HSE run on intermetallic Ti3Mo2Al in P4/mmm, external pressure of 8 GPa finished: cell volume per atom = 15.2 Å³ per atom
r²SCAN run on In3LaAs2 in P-3m1 finished: E_form = -0.43 eV per atom
r²SCAN run on Al6Co2PtRh2Ru in Pmm2 finished: N(E) within ~0.4 eV of E_F = 0.325 states/eV per atom
DFT-LDA run on MnPd8 in I4/mmm finished: N(E) within ~0.2 eV of E_F = 1.506 states/eV per atom, spin polarization around the Fermi energy = 16.22 %, largest local spin magnetic moment μ_spin = 3.728 μ_B
TASK run on ordered Cs0.5K1.5S in P-4m2 finished: reciprocal of the direction-averaged inverse hole effective mass = 2.499 m_e
GGA-PBEsol run on A-Gd2O3, ε_biax = +1.5% in the (10-10) plane, all other strains zero finished: net magnetization = 2.80 μB per atom
HSE run on IrCo2RuSi4 in Pmmm finished: N(E) within ~0.2 eV of E_F = 0.212 states/eV per atom
WC run on NiAs-type MoN in P6_3/mmc, shear strain of +1.8% between the [11-20] and [1-100] directions finished: N(E) within ~0.2 eV of E_F = 0.475 states/eV per atom, mean Fermi velocity ⟨v_F⟩ = 6.852 10⁵ m/s
DFT-LDA run on TlInB2O6 in R-3, -1% biaxial strain in the (11-20) plane finished: electron band mass = 0.47 m_e
BEEF-vdW run on GeSeTa2Te in P3m1 finished: E_form = -0.26 eV per atom
GGA-PBEsol run on TiMn2In in P4/mmm, on the lattice of TiMn2Al (remark: doubtful) finished: net magnetization = 0.71 μB per atom
rVV10 run on S2Se4SnZr2 in P3m1 finished: E_form = -1.10 eV per atom
PET-MAD-S 1.6 (machine-learned potential) run on TcCuF6 (technetium copper fluoride) in R-3 finished: E_form = -2.00 eV per atom
B3PW91 run on CCl3F3Si in C2/m finished: computed energy band gap = 8.17 eV
GGA-PBEsol run on FeNiMn2O6 (iron nickel manganese oxide) in R3 (remark: not the ground state; doubtful: the cell isn't fully relaxed) finished: cell volume per atom = 9.4 Å³ per atom
r2SCAN+rVV10 run on Zr2Ti2Fe2As3 (zirconium titanium iron arsenide) in Ima2 (remark: doubtful: it includes the strain energy of another functional's geometry) finished: relative energy vs. Amm2 ordering = 49.64 meV/atom
r2SCAN+D3(BJ) run on C4H12I4N2 in P-1 (remark: doubtful) finished: electron band mass = 1.34 m_e
r²SCAN run on CdBr2 (cadmium bromide), 2D sheet finished: E_form = -1.17 eV per atom
WC run on Na3NiO2 (sodium nickel oxide) in P4_2/mnm, collinear AFM, moments changing sign from one (001) plane to the next finished: net magnetization = 0.00 μB per atom
r²SCAN run on F6HoKNaRb in P4_2/mmc (remark: doubtful: it includes the strain energy of another functional's geometry) finished: relative energy vs. F-43m ordering = 58.39 meV/atom
HSE run on Ba2SrWO6 (barium strontium tungsten oxide) in C2/m finished: E_form = -2.81 eV per atom
MACE-MPA-0 (machine-learned potential) run on Sr3Mg2Sb4 (strontium magnesium antimonide) in C2/m (remark: without LO-TO splitting) finished: highest Γ-point phonon frequency = 226 cm⁻¹
GGA-PBEsol run on Li2ThAs2 (lithium thorium arsenide) in P-3m1 (remark: without LO-TO splitting) finished: highest Γ-point phonon frequency = 349 cm⁻¹
AM05 run on F6GeK2Mn in R-3, spin spiral, turn angle 120° finished: largest local spin magnetic moment μ_spin = 4.528 μ_B, energy difference ΔE with respect to the FM-initialised solution = -4.460 meV per Mn atom
r2SCAN-L run on intermetallic TiRh4In3 in I4/mmm finished: N(E) within ~0.2 eV of E_F = 0.452 states/eV per atom
r²SCAN run on intermetallic Ta6FeBi2 in P-62m finished: cell volume per atom = 18.7 Å³ per atom
r2SCAN+D3(BJ) run on Ti2NbSnS8 (titanium niobium tin sulfide) in P2/m finished: D_calc = 3.858 g/cm^3, average nearest-neighbor distance ⟨d_NN⟩ = 2.444 angstrom, a-axis lattice constant = 5.769 angstrom, lattice parameter b = 3.459 angstrom, unit-cell edge length c = 12.16 angstrom, β (conventional cell) = 90.11 °
HSE06+D3(BJ) run on HfSe4Te in C2/m finished: cell volume per atom = 24.7 Å³ per atom
rev-vdW-DF2 run on Pb3SnS4 in Pmm2, +2.4% uniaxial strain along [010], other dimensions held finished: average nearest-neighbor distance ⟨d_NN⟩ = 2.881 angstrom, shortest Sn–neighbor distance in the first coordination shell = 2.719 angstrom, longest Sn–neighbour distance in the first coordination sphere = 3.246 angstrom
HSEsol run on ZrZn2Sb (zirconium zinc antimonide) in I-4m2 finished: computed energy band gap = 0.00 eV
rVV10 run on COTe in R3m, external pressure of 1 GPa finished: computed energy band gap = 2.16 eV
GGA-PBEsol run on Mg2Cd4Se2S3Te in Cm, +5.4% shear strain between [100] and [010] finished: electron band mass = 0.12 m_e